Relaxed structures from a DFT study of Na on Zn's site in MgZnO2 (Pmc21)

They can include metastable forms and reference structures, such as a clean host or a free molecule. Learned potentials proposed many of the starting structures, and made any amorphous part.

A periodic cell (Mg16NaO32Zn15, charge -1), relaxed in r2SCAN with forces of up to 0.12 eV/Å left:
64
Lattice="-6.5291 5.614 5.1527 -6.5291 5.614 -5.1527 -6.5291 -5.614 5.1527" pbc="T T T"
Mg -6.556 4.641 -2.577
Mg -9.791 4.674 -2.565
O -8.186 3.731 -1.983
O -4.899 3.752 -2.006
O -9.822 6.545 -1.974
Mg -9.796 0.955 -0.016
Mg -6.533 0.954 -0.002
Mg -3.264 0.955 -0.004
Zn -11.427 3.733 0
Zn -8.167 3.746 0.002
Zn -4.899 3.749 -0.018
Mg -9.792 6.583 -0.01
Zn -11.428 9.363 0.01
O -11.427 1.857 0.418
O -8.161 1.861 0.581
O -4.898 1.861 0.569
O -13.064 4.717 0.595
O -9.792 4.717 0.596
O -6.526 4.676 0.621
O -11.427 7.475 0.591
O -13.067 10.303 0.595
Mg -9.77 -0.973 2.576
Mg -6.534 -0.939 2.588
Zn -14.679 1.851 2.582
Na -11.426 1.883 2.605
Zn -8.177 1.85 2.582
Zn -4.899 1.876 2.56
Mg -16.324 4.639 2.581
Mg -6.531 4.64 2.581
Mg -13.059 4.688 2.572
Mg -9.796 4.689 2.574
Zn -14.708 7.481 2.573
Zn -11.428 7.472 2.582
O -4.898 -1.841 3.14
O -8.14 -1.883 3.168
O -13.206 0.816 3.241
O -9.648 0.815 3.244
O -6.504 0.931 3.179
O -14.686 3.755 3.154
O -8.169 3.755 3.154
O -4.898 3.751 3.171
O -11.428 3.952 3.222
O -16.319 6.505 3.156
O -13.077 6.559 3.183
O -9.778 6.56 3.181
Mg -6.53 -4.659 5.14
Mg -6.534 0.97 5.143
Zn -14.675 3.746 5.144
Zn -8.18 3.745 5.143
Zn -11.428 3.754 5.144
Zn -8.16 -1.867 5.153
Mg -13.071 0.939 5.158
Mg -9.784 0.94 5.16
O -8.166 -3.753 5.734
O -14.697 1.869 5.745
O -11.428 1.856 5.74
O -8.158 1.869 5.746
O -16.318 4.69 5.748
O -9.801 -0.938 5.775
O -13.074 4.711 5.779
O -9.782 4.712 5.779
Zn -14.675 1.866 7.725
Zn -11.428 1.874 7.753
O -13.065 0.891 8.311

A periodic cell (Mg16NaO32Zn15, charge +1), relaxed in r2SCAN with forces of up to 0.15 eV/Å left:
64
Lattice="-6.5291 5.614 5.1527 -6.5291 5.614 -5.1527 -6.5291 -5.614 5.1527" pbc="T T T"
Mg -6.418 4.517 -2.584
O -4.893 3.52 -1.967
O -8.136 3.813 -2.009
O -9.78 6.535 -1.948
Mg -9.797 0.944 -0.061
Mg -6.527 0.96 -0.061
Mg -3.271 0.958 -0.065
Zn -4.9 3.704 -0.004
Zn -11.428 3.805 -0.04
Zn -8.172 3.773 -0.031
Mg -9.768 6.565 0.019
Zn -11.426 9.338 0.006
O -11.432 1.886 0.259
O -4.898 1.815 0.614
O -8.181 1.858 0.576
O -13.076 4.702 0.613
O -9.78 4.701 0.612
O -11.427 7.447 0.55
O -13.049 10.318 0.614
O -6.528 4.636 0.65
Zn -15.017 2.066 2.434
Zn -7.849 2.064 2.436
Na -11.477 2.195 2.356
Mg -6.548 -0.93 2.545
Mg -3.248 -0.928 2.546
Zn -11.425 7.323 2.535
Zn -14.724 7.545 2.519
Mg -9.902 -1.092 2.569
Zn -4.902 1.853 2.583
Mg -16.347 4.682 2.601
Mg -13.088 4.732 2.582
Mg -9.772 4.72 2.581
Mg -6.51 4.676 2.603
O -8.187 -1.804 3.145
O -4.898 -1.739 3.139
O -16.296 6.542 3.126
O -13.141 6.585 3.139
O -9.713 6.576 3.136
O -6.552 0.919 3.204
O -4.897 3.733 3.178
O -14.694 3.771 3.173
O -8.162 3.769 3.178
O -11.432 4.074 3.255
O -10.656 0.56 3.447
O -12.186 0.536 3.474
Mg -6.534 -4.672 5.081
Zn -8.157 -1.838 5.122
Mg -6.558 0.952 5.172
Zn -14.679 3.755 5.175
Zn -11.427 3.799 5.166
Zn -8.176 3.756 5.178
Mg -12.942 0.928 5.324
Mg -9.911 0.934 5.305
O -8.147 -3.756 5.727
O -14.633 1.847 5.663
O -8.222 1.848 5.665
O -9.802 -0.97 5.799
O -16.333 4.702 5.767
O -13.1 4.744 5.755
O -9.756 4.744 5.756
O -11.425 1.975 5.892
Zn -14.664 1.929 7.67
Zn -11.425 1.956 7.884
O -13.086 0.926 8.267

A periodic cell (Mg40NaO80Zn39, charge -1), relaxed in r2SCAN:
160
Lattice="13.0582 0 0 6.5291 5.614 -10.3053 6.5291 11.228 5.1527" pbc="T T T"
Mg 6.505 4.633 -7.732
Mg 9.818 4.634 -7.732
Mg 13.058 4.658 -7.726
Mg 16.323 4.659 -7.726
Na 8.16 7.487 -7.706
Zn 11.424 7.468 -7.725
Zn 14.689 7.489 -7.737
Zn 17.957 7.468 -7.725
Mg 9.796 10.303 -7.733
Mg 13.056 10.272 -7.735
Mg 16.324 10.273 -7.735
Mg 19.584 10.303 -7.734
O 11.43 9.374 -7.15
O 14.69 9.376 -7.151
O 6.36 6.42 -7.067
O 9.962 6.421 -7.067
O 13.089 6.529 -7.132
O 16.291 6.53 -7.132
O 17.95 9.374 -7.15
O 21.219 9.575 -7.086
O 13.061 12.146 -7.132
O 16.319 12.147 -7.133
O 19.565 12.184 -7.128
O 22.873 12.185 -7.129
Zn 4.904 3.749 -5.162
Zn 11.418 3.749 -5.162
Zn 8.161 3.752 -5.158
Mg 6.51 6.552 -5.155
Mg 9.814 6.552 -5.155
Mg 13.056 6.576 -5.167
Mg 16.326 6.577 -5.167
Zn 8.161 9.369 -5.175
Zn 11.416 9.356 -5.163
Zn 14.691 9.357 -5.162
Zn 17.964 9.355 -5.163
Mg 13.059 12.179 -5.16
Mg 16.323 12.179 -5.16
Mg 19.588 12.173 -5.158
Mg 22.851 12.173 -5.158
Zn 14.691 14.978 -5.151
Zn 17.958 14.968 -5.153
Zn 21.22 14.969 -5.151
Zn 24.481 14.968 -5.154
Zn 14.691 3.75 -5.143
O 13.05 4.704 -4.559
O 16.331 4.704 -4.559
O 8.162 7.468 -4.585
O 14.691 7.479 -4.566
O 13.06 10.308 -4.556
O 16.321 10.308 -4.556
O 11.427 13.081 -4.572
O 14.691 13.085 -4.575
O 17.954 13.081 -4.572
O 21.22 13.083 -4.566
O 13.053 15.913 -4.563
O 16.329 15.914 -4.562
O 19.589 15.924 -4.552
O 22.85 15.924 -4.552
O 6.532 4.677 -4.523
O 9.791 4.677 -4.523
O 11.438 7.485 -4.544
O 17.945 7.484 -4.544
O 9.809 10.316 -4.524
O 19.571 10.315 -4.524
Zn 4.903 1.877 -2.579
Zn 8.159 1.874 -2.581
Zn 11.419 1.877 -2.58
Mg 6.529 4.655 -2.563
Mg 9.793 4.655 -2.563
Mg 13.055 4.668 -2.584
Mg 16.326 4.668 -2.584
Zn 8.161 7.477 -2.603
Zn 11.424 7.486 -2.569
Zn 14.689 7.479 -2.582
Zn 17.957 7.486 -2.569
Mg 9.791 10.265 -2.566
Mg 13.057 10.263 -2.587
Mg 16.323 10.264 -2.586
Mg 19.59 10.264 -2.566
Zn 11.414 13.066 -2.582
Zn 14.689 13.09 -2.584
Zn 17.967 13.067 -2.582
Zn 21.219 13.093 -2.572
Zn 14.689 1.88 -2.525
O 4.894 3.758 -1.987
O 8.161 3.752 -1.981
O 11.428 3.757 -1.986
O 14.69 3.785 -2.017
O 6.532 6.53 -1.971
O 9.79 6.53 -1.971
O 13.057 6.538 -1.97
O 16.323 6.539 -1.97
O 8.161 9.352 -1.986
O 11.428 9.369 -1.981
O 14.69 9.364 -1.993
O 17.952 9.369 -1.981
O 9.783 12.132 -1.955
O 13.06 12.131 -1.981
O 16.321 12.132 -1.98
O 19.598 12.131 -1.955
O 11.403 14.933 -1.995
O 17.978 14.933 -1.995
O 14.691 14.966 -1.996
O 21.22 14.973 -1.985
Mg 3.268 0.958 -0.017
Mg 6.531 0.957 -0.002
Mg 9.792 0.957 -0.001
Mg 13.055 0.957 -0.016
Zn 4.886 3.746 0.008
Zn 8.162 3.75 0.005
Zn 11.437 3.745 0.009
Zn 14.691 3.735 -0.001
Mg 6.532 6.574 -0.003
Mg 9.792 6.574 -0.003
Mg 13.059 6.58 -0.001
Mg 16.323 6.58 0
Zn 8.162 9.358 -0.002
Zn 11.427 9.368 0.002
Zn 14.69 9.365 -0.003
Zn 17.953 9.368 0.003
Mg 9.79 12.191 0.019
Mg 13.059 12.185 -0.009
Mg 16.322 12.186 -0.008
Mg 19.592 12.19 0.017
O 1.632 1.859 0.397
O 4.908 1.866 0.575
O 8.162 1.867 0.576
O 11.415 1.865 0.575
O 3.27 4.717 0.593
O 6.53 4.704 0.599
O 9.793 4.705 0.599
O 13.054 4.717 0.593
O 8.162 7.476 0.59
O 11.42 7.484 0.581
O 14.691 7.486 0.589
O 17.962 7.484 0.582
O 9.791 10.309 0.601
O 13.06 10.315 0.604
O 16.32 10.316 0.604
O 19.59 10.308 0.601
O 11.433 13.089 0.583
O 14.69 13.086 0.581
O 17.95 13.089 0.582
O 21.22 13.096 0.612
Zn 4.909 7.497 2.572
Zn 8.16 7.484 2.577
Zn 11.414 7.497 2.571
Zn 14.689 7.478 2.583
Mg 6.528 10.274 2.572
Mg 9.793 10.273 2.572
Mg 13.059 10.276 2.576
Mg 16.32 10.276 2.576
O 8.161 9.367 3.157
O 11.425 9.376 3.159
O 14.69 9.371 3.163
O 17.955 9.376 3.159
O 9.815 12.137 3.151
O 13.063 12.146 3.176
O 16.316 12.147 3.176
O 19.564 12.137 3.151

A periodic cell (Mg16NaO32Zn15, charge -1), relaxed in HSE06:
64
Lattice="-6.5291 5.614 5.1527 -6.5291 5.614 -5.1527 -6.5291 -5.614 5.1527" pbc="T T T"
Mg -6.555 4.642 -2.576
Mg -9.794 4.671 -2.566
O -8.186 3.73 -1.98
O -4.899 3.749 -1.999
O -9.826 6.544 -1.977
Mg -9.798 0.955 -0.02
Mg -6.532 0.954 -0.004
Mg -3.264 0.955 -0.004
Zn -11.427 3.734 -0.003
Zn -8.168 3.743 0.004
Zn -4.898 3.748 -0.014
Mg -9.796 6.581 -0.011
Zn -11.427 9.363 0.013
O -11.427 1.862 0.4
O -8.161 1.86 0.582
O -4.899 1.863 0.574
O -13.065 4.713 0.594
O -9.791 4.714 0.594
O -6.528 4.673 0.618
O -11.428 7.477 0.595
O -13.067 10.302 0.593
Mg -9.771 -0.972 2.577
Mg -6.532 -0.942 2.586
Zn -14.686 1.854 2.583
Na -11.427 1.878 2.606
Zn -8.169 1.853 2.582
Zn -4.899 1.877 2.562
Mg -16.325 4.64 2.581
Mg -6.53 4.641 2.58
Mg -13.058 4.691 2.575
Mg -9.796 4.691 2.575
Zn -14.708 7.484 2.572
Zn -11.427 7.475 2.584
O -4.899 -1.846 3.141
O -8.14 -1.884 3.172
O -13.226 0.813 3.243
O -9.628 0.813 3.244
O -6.5 0.93 3.176
O -4.899 3.75 3.176
O -14.687 3.756 3.16
O -8.168 3.755 3.159
O -11.427 3.961 3.23
O -16.317 6.51 3.15
O -13.078 6.565 3.179
O -9.777 6.565 3.179
Mg -6.528 -4.659 5.134
Mg -6.531 0.966 5.142
Zn -14.679 3.743 5.146
Zn -8.177 3.744 5.145
Zn -11.428 3.757 5.145
Zn -8.159 -1.871 5.156
Mg -13.072 0.939 5.158
Mg -9.783 0.939 5.159
O -8.165 -3.754 5.735
O -14.7 1.869 5.748
O -11.427 1.86 5.74
O -8.155 1.87 5.748
O -16.318 4.689 5.746
O -9.798 -0.942 5.772
O -13.077 4.709 5.775
O -9.778 4.709 5.776
Zn -14.676 1.87 7.725
Zn -11.428 1.874 7.751
O -13.067 0.896 8.304

A periodic cell (Mg16NaO32Zn15, net moment 1 μB), relaxed in HSE06:
64
Lattice="-6.5291 5.614 5.1527 -6.5291 5.614 -5.1527 -6.5291 -5.614 5.1527" pbc="T T T"
Mg -6.555 4.624 -2.566
Mg -9.787 4.675 -2.563
O -8.191 3.726 -1.975
O -4.898 3.748 -1.988
O -9.828 6.537 -1.956
Mg -9.688 0.886 -0.021
Mg -6.515 0.96 0.007
Mg -3.281 0.96 0.007
Zn -8.149 3.747 0.003
Zn -4.898 3.753 -0.006
Zn -11.427 3.88 -0.024
Mg -9.787 6.587 0.007
Zn -11.427 9.34 0.01
O -11.427 1.877 0.324
O -8.147 1.869 0.595
O -4.898 1.874 0.589
O -13.071 4.707 0.607
O -9.784 4.707 0.607
O -6.526 4.687 0.621
O -11.427 7.467 0.609
O -13.064 10.283 0.605
Mg -9.769 -0.99 2.587
Mg -6.538 -0.939 2.59
Zn -14.711 1.86 2.595
Zn -8.143 1.86 2.596
Zn -4.898 1.876 2.575
Mg -6.522 4.643 2.581
Mg -13.073 4.705 2.591
Mg -9.781 4.705 2.591
Zn -14.71 7.486 2.573
Zn -11.427 7.473 2.598
Na -11.427 1.895 2.673
O -8.134 -1.888 3.178
O -4.898 -1.876 3.173
O -13.213 0.823 3.199
O -9.641 0.823 3.199
O -6.496 0.923 3.196
O -4.898 3.75 3.18
O -14.694 3.76 3.168
O -8.16 3.76 3.168
O -11.427 3.965 3.202
O -16.339 6.523 3.181
O -13.087 6.571 3.191
O -9.767 6.572 3.192
Mg -6.637 -4.729 5.131
Mg -13.073 0.934 5.129
Mg -9.781 0.934 5.129
Zn -11.427 3.775 5.126
Zn -8.176 -1.867 5.156
Mg -6.537 0.973 5.16
Zn -14.666 3.733 5.152
Zn -8.188 3.732 5.152
O -8.178 -3.746 5.747
O -11.427 1.865 5.701
O -9.799 -0.927 5.774
O -14.683 1.863 5.751
O -8.171 1.862 5.751
O -16.319 4.669 5.758
O -13.069 4.708 5.782
O -9.785 4.708 5.782
Mg -9.803 -0.971 7.734
Zn -14.673 1.872 7.725
Zn -11.427 1.858 7.68
O -13.044 0.909 8.334

A periodic cell (Mg16NaO32Zn15, charge +1), relaxed in HSE06 with forces of up to 0.42 eV/Å left:
64
Lattice="-6.5291 5.614 5.1527 -6.5291 5.614 -5.1527 -6.5291 -5.614 5.1527" pbc="T T T"
Mg -6.411 4.507 -2.586
O -4.894 3.513 -1.966
O -8.132 3.81 -2.007
O -9.772 6.544 -1.959
Mg -9.8 0.947 -0.064
Mg -6.532 0.957 -0.058
Mg -3.267 0.955 -0.061
Zn -4.9 3.695 -0.002
Zn -11.427 3.808 -0.048
Zn -8.174 3.774 -0.03
Mg -9.767 6.568 0.014
Zn -11.426 9.335 0.003
O -11.431 1.892 0.245
O -11.428 7.446 0.549
O -4.898 1.812 0.619
O -8.183 1.862 0.586
O -6.527 4.635 0.647
O -13.076 4.703 0.609
O -9.78 4.703 0.607
O -13.045 10.316 0.614
Na -11.469 2.201 2.342
Zn -15.01 2.071 2.436
Zn -7.856 2.069 2.438
Mg -6.551 -0.927 2.547
Mg -3.246 -0.927 2.548
Zn -11.426 7.327 2.531
Zn -14.719 7.537 2.523
Mg -9.911 -1.104 2.566
Zn -4.901 1.851 2.586
Mg -16.347 4.685 2.598
Mg -13.085 4.727 2.581
Mg -9.773 4.718 2.58
Mg -6.51 4.679 2.601
O -8.192 -1.807 3.147
O -4.899 -1.739 3.137
O -16.297 6.544 3.123
O -13.134 6.582 3.14
O -9.72 6.576 3.138
O -6.559 0.93 3.194
O -4.898 3.731 3.176
O -14.697 3.769 3.173
O -8.159 3.768 3.178
O -11.43 4.083 3.268
O -12.175 0.534 3.472
O -10.669 0.553 3.451
Mg -6.531 -4.669 5.08
Zn -8.154 -1.838 5.123
Mg -6.56 0.954 5.166
Zn -14.682 3.754 5.174
Zn -11.428 3.804 5.174
Zn -8.173 3.755 5.178
Mg -12.934 0.93 5.332
Mg -9.92 0.934 5.316
O -8.145 -3.752 5.738
O -14.629 1.848 5.667
O -8.226 1.848 5.668
O -9.802 -0.972 5.796
O -16.338 4.701 5.766
O -13.105 4.74 5.756
O -9.751 4.74 5.757
O -11.425 1.977 5.897
Zn -14.669 1.923 7.674
Zn -11.426 1.957 7.883
O -13.087 0.928 8.267

A periodic cell (Mg16NaO32Zn15, charge +1), relaxed in DD-RSH-CAM with forces of up to 0.12 eV/Å left:
64
Lattice="-6.5291 5.614 5.1527 -6.5291 5.614 -5.1527 -6.5291 -5.614 5.1527" pbc="T T T"
Mg -6.411 4.51 -2.582
O -4.897 3.519 -1.98
O -8.129 3.806 -2.008
O -9.776 6.551 -1.964
Mg -9.802 0.942 -0.068
Mg -6.528 0.947 -0.056
Mg -3.271 0.946 -0.057
Zn -11.428 3.813 -0.058
Zn -4.9 3.703 -0.006
Zn -8.168 3.782 -0.029
Mg -9.766 6.564 0.006
Zn -11.427 9.341 -0.005
O -11.43 1.895 0.233
O -11.428 7.446 0.54
O -4.899 1.82 0.61
O -8.179 1.865 0.575
O -13.077 4.706 0.605
O -9.779 4.706 0.605
O -13.043 10.315 0.623
O -6.524 4.644 0.66
Na -11.45 2.164 2.341
Zn -15.022 2.086 2.424
Zn -7.842 2.084 2.426
Mg -6.557 -0.919 2.544
Mg -3.24 -0.919 2.545
Zn -11.428 7.333 2.53
Zn -14.711 7.525 2.531
Mg -9.914 -1.103 2.571
Zn -4.901 1.854 2.582
Mg -16.346 4.692 2.602
Mg -13.074 4.729 2.579
Mg -9.783 4.724 2.578
Mg -6.511 4.689 2.603
O -8.196 -1.809 3.145
O -4.899 -1.726 3.129
O -16.3 6.545 3.126
O -13.127 6.573 3.149
O -9.729 6.571 3.148
O -6.553 0.937 3.189
O -4.898 3.74 3.17
O -14.698 3.782 3.171
O -8.158 3.781 3.173
O -11.429 4.051 3.257
O -12.154 0.517 3.489
O -10.692 0.527 3.477
Mg -6.527 -4.673 5.079
Zn -8.16 -1.831 5.124
Mg -6.561 0.95 5.158
Zn -14.681 3.757 5.176
Zn -11.428 3.801 5.177
Zn -8.175 3.757 5.177
Mg -12.934 0.926 5.337
Mg -9.921 0.928 5.328
O -8.149 -3.749 5.727
O -14.632 1.845 5.673
O -8.224 1.846 5.673
O -9.805 -0.967 5.81
O -16.341 4.7 5.776
O -13.099 4.738 5.759
O -9.757 4.738 5.76
O -11.427 1.959 5.9
Zn -14.675 1.91 7.683
Zn -11.427 1.963 7.888
O -13.085 0.929 8.274

A periodic cell (Mg16NaO32Zn15, charge -1), relaxed in DD-RSH-CAM:
64
Lattice="-6.5291 5.614 5.1527 -6.5291 5.614 -5.1527 -6.5291 -5.614 5.1527" pbc="T T T"
Mg -9.795 4.677 -2.568
Mg -6.553 4.654 -2.574
O -8.185 3.735 -1.987
O -4.898 3.751 -2.002
O -9.826 6.542 -1.97
Mg -9.8 0.947 -0.019
Mg -6.532 0.947 -0.003
Mg -3.264 0.947 -0.003
Zn -11.427 3.738 -0.007
Zn -8.167 3.743 0.002
Zn -4.898 3.75 -0.013
Mg -9.797 6.57 -0.008
Zn -11.427 9.365 0.012
O -11.428 1.861 0.381
O -8.162 1.855 0.576
O -4.899 1.859 0.57
O -13.066 4.71 0.601
O -9.79 4.71 0.601
O -6.529 4.672 0.623
O -11.428 7.474 0.59
O -13.066 10.3 0.599
Mg -9.773 -0.959 2.579
Mg -6.532 -0.937 2.585
Zn -14.691 1.853 2.582
Na -11.427 1.873 2.6
Zn -8.164 1.852 2.581
Zn -4.899 1.875 2.564
Mg -16.325 4.651 2.581
Mg -13.057 4.697 2.579
Mg -9.798 4.697 2.579
Mg -6.53 4.652 2.58
Zn -14.704 7.484 2.571
Zn -11.427 7.474 2.583
O -4.899 -1.843 3.135
O -8.142 -1.879 3.166
O -13.232 0.815 3.25
O -6.5 0.928 3.183
O -14.689 3.76 3.156
O -8.166 3.76 3.155
O -4.899 3.754 3.17
O -11.427 3.966 3.227
O -16.314 6.514 3.155
O -13.077 6.566 3.184
O -9.778 6.566 3.184
O -9.623 0.815 3.251
Mg -6.526 -4.667 5.135
Mg -6.53 0.956 5.144
Zn -14.681 3.744 5.147
Zn -8.175 3.744 5.146
Zn -11.428 3.761 5.145
Zn -8.159 -1.871 5.154
Mg -13.071 0.933 5.157
Mg -9.783 0.932 5.158
O -8.164 -3.759 5.729
O -14.701 1.864 5.743
O -11.427 1.859 5.738
O -8.153 1.865 5.743
O -9.797 -0.943 5.777
O -16.318 4.687 5.752
O -13.078 4.708 5.779
O -9.777 4.708 5.779
Zn -14.68 1.87 7.724
Zn -11.428 1.87 7.751
O -13.07 0.9 8.309

A periodic cell (Mg16NaO32Zn15, net moment 1 μB), relaxed in DD-RSH-CAM with forces of up to 0.12 eV/Å left:
64
Lattice="-6.5291 5.614 5.1527 -6.5291 5.614 -5.1527 -6.5291 -5.614 5.1527" pbc="T T T"
Mg -6.554 4.637 -2.563
Mg -9.787 4.678 -2.576
O -8.19 3.734 -1.981
O -4.898 3.75 -1.99
O -9.827 6.532 -1.952
Mg -9.663 0.862 -0.033
Mg -6.508 0.958 0.004
Mg -3.288 0.958 0.004
Zn -8.154 3.743 0.002
Zn -4.898 3.752 -0.004
Zn -11.427 3.937 -0.046
Mg -9.784 6.587 0.006
Zn -11.427 9.346 0.012
O -11.427 1.864 0.316
O -8.145 1.856 0.59
O -4.898 1.87 0.591
O -13.072 4.715 0.612
O -9.782 4.714 0.611
O -6.531 4.679 0.62
O -11.427 7.464 0.602
O -13.071 10.281 0.609
Mg -9.771 -0.977 2.589
Mg -6.537 -0.936 2.578
Zn -14.711 1.858 2.599
Zn -8.143 1.858 2.599
Zn -4.898 1.873 2.58
Mg -13.07 4.707 2.593
Mg -9.784 4.708 2.592
Mg -6.519 4.651 2.574
Zn -14.708 7.488 2.572
Zn -11.427 7.475 2.596
Na -11.427 1.884 2.726
O -8.135 -1.88 3.172
O -4.897 -1.86 3.158
O -13.221 0.82 3.216
O -9.633 0.82 3.217
O -6.497 0.918 3.2
O -14.699 3.767 3.164
O -8.155 3.767 3.164
O -4.898 3.752 3.178
O -11.427 3.966 3.2
O -16.335 6.521 3.189
O -13.087 6.569 3.194
O -9.767 6.569 3.195
Mg -6.662 -4.752 5.12
Mg -13.073 0.924 5.137
Mg -9.781 0.924 5.137
Zn -11.427 3.779 5.13
Zn -8.17 -1.871 5.154
Mg -6.541 0.973 5.158
Zn -14.664 3.725 5.151
Zn -8.189 3.725 5.151
O -8.18 -3.757 5.742
O -14.683 1.857 5.749
O -11.427 1.863 5.706
O -8.171 1.857 5.749
O -9.794 -0.935 5.772
O -16.312 4.667 5.761
O -13.073 4.713 5.774
O -9.782 4.713 5.773
Mg -9.807 -0.962 7.726
Zn -14.675 1.874 7.725
Zn -11.427 1.865 7.688
O -13.048 0.907 8.341

A periodic cell (Mg16NaO32Zn15, charge +1, net moment 2 μB), relaxed in HSE06 with forces of up to 0.14 eV/Å left:
64
Lattice="-6.5291 5.614 5.1527 -6.5291 5.614 -5.1527 -6.5291 -5.614 5.1527" pbc="T T T"
Mg -6.549 4.644 -2.563
Mg -9.773 4.667 -2.567
O -8.178 3.725 -1.98
O -4.899 3.758 -1.985
O -9.83 6.521 -1.97
Zn -11.428 3.871 -0.082
Mg -9.687 0.879 -0.035
Mg -6.51 0.96 0.014
Mg -3.289 0.961 0.016
Zn -8.14 3.732 -0.008
Zn -4.899 3.751 -0.005
Mg -9.796 6.583 -0.01
Zn -11.428 9.34 0.022
O -11.426 1.88 0.317
O -8.147 1.86 0.59
O -4.9 1.875 0.593
O -13.056 4.685 0.598
O -9.8 4.685 0.598
O -6.533 4.678 0.622
O -11.428 7.46 0.606
O -13.066 10.286 0.61
Mg -13.173 4.753 2.546
Mg -9.679 4.752 2.547
Mg -9.778 -0.97 2.591
Mg -6.554 -0.947 2.587
Zn -14.726 1.847 2.586
Zn -8.13 1.848 2.586
Na -11.428 1.893 2.645
Zn -4.898 1.872 2.574
Mg -6.512 4.626 2.58
Zn -14.707 7.49 2.575
Zn -11.427 7.503 2.583
O -4.899 -1.886 3.127
O -8.149 -1.889 3.174
O -13.208 0.853 3.211
O -9.646 0.853 3.212
O -6.495 0.908 3.182
O -14.702 3.742 3.175
O -8.154 3.743 3.173
O -4.899 3.739 3.192
O -16.33 6.511 3.169
O -13.063 6.562 3.197
O -9.791 6.562 3.198
O -11.428 4.078 3.273
Mg -6.637 -4.734 5.118
Zn -8.187 -1.883 5.146
Mg -13.086 0.924 5.145
Mg -9.768 0.922 5.146
Mg -6.53 0.969 5.142
Zn -14.694 3.715 5.16
Zn -8.163 3.716 5.158
Zn -11.427 3.744 5.303
O -8.178 -3.755 5.742
O -11.427 1.854 5.705
O -9.795 -0.938 5.776
O -14.697 1.851 5.76
O -8.158 1.852 5.761
O -16.319 4.672 5.764
O -13.065 4.688 5.761
O -9.79 4.688 5.76
Mg -9.814 -0.988 7.734
Zn -11.428 1.824 7.705
Zn -14.677 1.876 7.728
O -13.056 0.896 8.321

A periodic cell (Mg16NaO32Zn15, charge +1, net moment 2 μB), relaxed in DD-RSH-CAM:
64
Lattice="-6.5291 5.614 5.1527 -6.5291 5.614 -5.1527 -6.5291 -5.614 5.1527" pbc="T T T"
Mg -6.554 4.643 -2.559
Mg -9.77 4.683 -2.575
O -8.188 3.732 -1.979
O -4.898 3.759 -1.991
O -9.831 6.525 -1.958
Zn -11.427 3.922 -0.107
Mg -9.665 0.854 -0.043
Mg -6.517 0.963 0.014
Mg -3.279 0.963 0.014
Zn -8.138 3.732 -0.005
Zn -4.898 3.742 -0.007
Mg -9.787 6.585 -0.006
Zn -11.427 9.338 0.018
O -11.428 1.857 0.302
O -8.155 1.855 0.588
O -4.898 1.859 0.59
O -13.057 4.692 0.601
O -9.798 4.692 0.6
O -6.528 4.675 0.625
O -11.427 7.452 0.601
O -13.066 10.28 0.616
Mg -13.206 4.766 2.535
Mg -9.65 4.766 2.534
Mg -9.772 -0.97 2.593
Mg -6.556 -0.93 2.578
Zn -14.721 1.846 2.592
Zn -8.134 1.846 2.591
Zn -4.899 1.872 2.577
Mg -6.51 4.635 2.577
Zn -14.705 7.494 2.577
Zn -11.427 7.498 2.583
Na -11.428 1.844 2.7
O -4.899 -1.872 3.107
O -8.138 -1.882 3.174
O -13.209 0.84 3.213
O -9.646 0.841 3.214
O -6.495 0.912 3.195
O -4.899 3.746 3.185
O -14.704 3.752 3.169
O -8.152 3.753 3.169
O -16.332 6.513 3.175
O -13.068 6.557 3.201
O -9.788 6.556 3.201
O -11.428 4.08 3.252
Mg -6.662 -4.76 5.109
Zn -8.188 -1.881 5.148
Mg -13.091 0.911 5.138
Mg -9.766 0.911 5.138
Mg -6.538 0.972 5.147
Zn -14.687 3.715 5.158
Zn -8.168 3.715 5.159
Zn -11.429 3.749 5.363
O -8.171 -3.759 5.742
O -11.428 1.843 5.692
O -9.798 -0.939 5.778
O -14.692 1.848 5.761
O -8.164 1.848 5.76
O -16.318 4.667 5.768
O -13.071 4.703 5.765
O -9.785 4.702 5.764
Mg -9.816 -0.98 7.729
Zn -11.428 1.829 7.696
Zn -14.68 1.88 7.731
O -13.052 0.899 8.328
